{"compound": "Mo₃WTe₂S₂Se₄", "space_group": "Pm", "system": "superlattice, 4/4 stacking", "method": "HSE06+D3", "avg. distance from S to its 3 NNs [angstrom]": 2.402, "avg. distance from Te to its 3 NNs [angstrom]": 2.680}